Simulation summary

We ran ωB97M-V//ωB97X-D3(BJ) on gaseous SeO2Br2 (name: dibromodioxoselenium) and found that its O 2p share of the orbital emptied by vertical ionization is 86 %, its Br 4p share of the orbital emptied by vertical ionization is 13 % and its root-mean-square radius of the orbital emptied by vertical ionization is 1.8 Å.
When NH2 on a Si(100)-(2×1) slab whose dimer atoms each carry one H (coverage 0.85 per nm², reacted: its N on 2 Si, inserted into a surface bond, and in the surface 1 Si-Si bond opened) is calculated with rev-vdW-DF2//r2SCAN+rVV10 (remark: not checked against measurements; electrons probably enter the slab's conduction band, so it's sensitive to the cell and method; other products may be lower), the reactive adsorption energy from the gas (negative if exothermic) is -2.23 eV.
When interstitial H near the interface of SiO2 on 4H-SiC(1-100) (0.1 Å into the 4H-SiC from interface 1, bonded to 1 O at charge +1, bonded to 1 O at charge -1) is calculated with r²SCAN (remark: one site in one model; shallow levels aren't counted; the H stays a proton, with its electrons on the stack's own atoms; its depth differs with its charge), the stable charge with the Fermi level at the VBM of 4H-SiC is 1 e and the stable charge with the Fermi level at the CBM of 4H-SiC is -1 e.
We ran harmonic transition-state theory on rev-vdW-DF2 on the elementary step COH* + * → OH* + C* on Ru(10-15) (remark: this method missed its lab check on barriers) and found that its log10 of the forward rate constant in s⁻¹ (200 °C) is 8.6, its log10 of the forward rate constant in s⁻¹ (300 °C) is 9.3, its log10 of the forward rate constant in s⁻¹ (400 °C) is 9.8 and its log10 of the backward rate constant in s⁻¹ (300 °C, per site at unit coverages) is 1.0.
When a vacancy of O in cubic Y2O3 (space group Ia-3) (charge +1, spin 1/2, about C1 symmetry, nucleus: O with 4 Y at 2.17 to 2.35 Å, 6.23 Å from the atom with the most spin) is calculated with PBEsol on HSE06 geometries, the isotropic ¹⁷O hyperfine coupling a is -8.98 MHz, the axial ¹⁷O hyperfine coupling b (A∥ = a + 2b) is -1.32 MHz, the quadrupole coupling eQVzz/h of ¹⁷O is -0.78 MHz and the net spin on the atom (in its Voronoi cell) is 0.010 electrons.
When an In atom (bonded to 6 O; 3.47 Å from the defect) at interstitial H (charge -1; as a hydroxyl; nearest metals Ga at 2.4 Å, In at 2.6 Å, In at 2.7 Å, In at 2.8 Å and In at 3.2 Å) in amorphous In-Ga-Zn-O (In:Ga:Zn = 4:1:1) is calculated with LAK on r2SCAN geometries (remark: such values missed their lab check, which had only other elements; a learned potential made the glass; metals trap two of the electrons, and in HSE06 such forms are almost never as stable as charge +1; includes a lasting rearrangement of the glass), the quadrupole coupling C_Q of ¹¹⁵In is 198 MHz.
When an isolated neutral Se–Bi atom pair (most stable electronic state found, E = 0 for the dissociated atoms) is calculated with scalar-relativistic PBE0 (remark: not checked against measurements; lacks spin-orbit coupling, which matters here), the interaction energy (1.8 Å apart) is 5.588 eV, the interaction energy (2 Å apart) is -0.098 eV and the interaction energy (2.2 Å apart) is -2.345 eV.
When the reaction Al* + F* + SiH4(g) → AlH* + SiH3F(g) at a top Al atom (originally bonded to 3 O and 3 F) on fluorinated α-Al2O3 (0001) surface with an F coverage of 15.3 nm⁻² (1.37 nm² surface cell) is calculated with rev-vdW-DF2//r2SCAN+rVV10 (remark: not checked against measurements), the reaction energy of the ligand's uptake is 0.89 eV.
We ran r2SCAN+rVV10 on pseudomorphic Cu on bare θ-TaN(0001), ending in Ta and found that its biaxial misfit strain (positive if stretched) (against its own fcc (111)) is 16.4 %.
When O-deficient site (V_O) with added Cl close to the a-Al2O3/a-InGaZnO4 interface (in the amorphous InGaZnO4, 1.5 Å away from interface 1) is calculated with HISS (remark: one site in one model; the carrier is trapped on other atoms nearby; not checked against measurements), the binding energy (positive if bound) relative to a free Cl atom (charge +1 before and after) is 4.13 eV and the binding energy (positive if bound) relative to a free Cl atom (Fermi level at the CBM of amorphous InGaZnO4) is 3.76 eV.
We ran optB86b-vdW on r2SCAN geometries on a Ti(W) center in WSi2 (space group I4/mmm) (chemical potentials bounded by the elemental phases or spontaneous vacancy formation, competing compounds not considered) (remark: not checked against measurements; may not be converged with the cell's size) and found that its solution energy (W-rich, Ti from bulk Ti) is -0.46 eV and its solution energy (Si-rich, Ti from bulk Ti) is -1.39 eV.
When La10Si8O3 (space group P6/mmm) (r2SCAN structure) is calculated with r2SCAN + Boltzmann transport with a constant mean free path (remark: not checked against measurements), the transverse orbital magnetoresistance Δρ/ρ (averaged over three axes, with field times mean free path at 100 T nm) is 6.1 %, the transverse orbital magnetoresistance Δρ/ρ (averaged over three axes, with field times mean free path at 1000 T nm) is 110 %, the longitudinal orbital magnetoresistance Δρ/ρ (averaged over three axes, with field times mean free path at 100 T nm) is 3.5 % and the longitudinal orbital magnetoresistance Δρ/ρ (averaged over three axes, with field times mean free path at 1000 T nm) is 37 %.
We ran scalar-relativistic r2SCAN on an isolated neutral Li–Si atom pair (pair potential normalized to the Coulomb repulsion of the bare nuclei, lowest electronic state obtained) (remark: not checked against measurements) and found that its screening function (2 Å apart) is -0.00504.
We ran transition-state theory on optB88-vdW//r2SCAN+rVV10 (no better than guessing on published processes) on the initial uptake of tetrakis(dimethylamido)hafnium with no inhibitor on bare W(110) versus 4H-SiC(0001), with one OH on each top Si atom (precursor at 10 Pa) (remark: r2SCAN+rVV10 missed its lab check on sticking probabilities; first steps on ideal surfaces, not a film's selectivity; this approach missed its lab check on selectivity; uptake on W(110) may be too high; uptake on hydroxylated SiC may be too high) and found that its log10 of the uptake rate on W(110) over that on hydroxylated SiC (150 °C) is 0.0, its log10 of the uptake rate on W(110) over that on hydroxylated SiC (250 °C) is 0.0 and its log10 of the uptake rate on W(110) over that on hydroxylated SiC (350 °C) is 1.0.
We ran r²SCAN on a Ga atom (bonded to 4 O; 2.91 Å from the defect) at an O vacancy holding two H (charge +2; as one H on metal and a hydroxyl; the missing O was bonded to 1 In, 1 Ga and 2 Zn; nearest metals Ga at 1.9 Å, Zn at 2.0 Å, Zn at 2.2 Å, In at 3.1 Å and Ga at 3.5 Å) in amorphous In-Ga-Zn-O (In:Ga:Zn = 1:3:6) (remark: not checked against measurements; a learned potential made the glass; without the cell's charged background, about 0.2 eV higher per unit of positive charge; with the core hole its sign may differ) and found that its initial-state Ga 1s binding-energy shift (relative to its element's mean in the defect-free film) is -0.07 eV and its initial-state Ga 1s binding-energy shift (relative to the same atom without the defect) is 0.11 eV.
When the reaction EtCpH* → (EtCp)* + H* on Si-terminated IrSi(011) (axes b < a < c) (EtCpH: 1-ethylcyclopentadiene) is calculated with RPBE//rev-vdW-DF2, the activation barrier from the adsorbed reactant is 0.77 eV and the energy of the transition state relative to the gas-phase reactant is 0.26 eV.
We ran PBE0-D3(BJ)/SMD//B3LYP-D4 with 12 explicit outer waters on aqueous complex formation ([Sn(H2O)5]^2+ + C5H7O2^- = [Sn(C5H7O2)(H2O)2]^+ + 3 H2O) (ligand, in any protonation state: acetylacetonate) (remark: the same calculation in ωB97M-V/SMD missed its lab check; the method's mean absolute error on like measurements is 2.2 log units) and found that its log10 of the binding constant at 25 °C is 7.1.
We ran scalar-relativistic Hartree-Fock on an isolated pair of neutral Cl and Pt atoms (lowest electronic state found, relative to the separate atoms) (remark: not checked against measurements; lacks spin-orbit coupling, which matters here) and found that its interaction energy (1 Å apart) is 136.9 eV, its interaction energy (1.1 Å apart) is 85.43 eV, its interaction energy (1.2 Å apart) is 53.84 eV, its interaction energy (1.3 Å apart) is 33.84 eV, its interaction energy (1.4 Å apart) is 20.88 eV and its interaction energy (1.5 Å apart) is 12.41 eV.
We ran r2SCAN-D4//ωB97X-D3(BJ) on the gas-phase reaction Hf(CH3)2Cp2 + SiCl(OSiH3)3 → Hf(CH3)Cp2Cl + Si(CH3)(OSiH3)3 (second reactant: a molecular model of a chloride; surface modeled: silica) (remark: not checked against measurements; part of the path wasn't followed, so the barrier may be higher) and found that its activation enthalpy at 298 K (from separated reactants, singlet path) is 106.4 kJ/mol.
We ran PBEsol on Mn-substituted m-phase ZrO2 (P21/c) with a Mn cation fraction of 6.25% and a compensating O-vacancy fraction of 3.12% (fully relaxed, single Zr30Mn2O62 SQS) (remark: not checked against measurements) and found that its energy relative to the polar Pca21 phase is -50.9 meV per formula unit.
We ran ωB97M-V/C-PCM//B3LYP-D4 on aqueous Si–N cleavage of the Si(NH2)3-NHSiH3 cluster model of SiN_x with water as the reactant and H3PO4 as the promoter (second alternative to the lowest reaction path found, via an associative mechanism, 3 extra explicit waters, c(etchant) = 1 mol/L) (remark: this method missed its lab check; ωB97M-V's Si-N barriers are far below those from measured etch rates) and found that its Gibbs energy barrier at 25 °C (largest rise from the reactants or any minimum reached first) is 83.2 kJ/mol.
We ran PBE0-D3(BJ) on the gas-phase reaction [Be(NH2)2]2 → 2 Be(NH2)2 (remark: not checked against measurements) and found that its dissociation enthalpy at 298 K is 211.7 kJ/mol and its reaction entropy at 298 K and 1 bar is 170 J/(mol K).
We ran r2SCAN+rVV10 on polar orthorhombic (Pca21) Hf0.5Zr0.5O2 with Ca on 3.12% of the cation sites and compensating vacancies on 1.56% of the O sites (clamped to the polar phase's (111) plane at -3% biaxial strain, in its own lowest orientation, one quasi-random Zr16Hf15CaO63 cell) (remark: not checked against measurements) and found that its shortest edge of the pseudocubic cell is 5.010 Å, its middle edge of the pseudocubic cell is 5.030 Å and its longest edge of the pseudocubic cell is 5.185 Å.
When an O vacancy holding one H in amorphous In-Ga oxide (In:Ga = 1:5) is calculated with HSE06 (remark: a learned potential made the glass; not checked against measurements; leaves out levels buried in the valence band; some of its traps are shallow in r2SCAN, and may ionise in a larger cell), the standard deviation over sites of the filled Kohn-Sham defect level (charge -1) is 0.40 eV.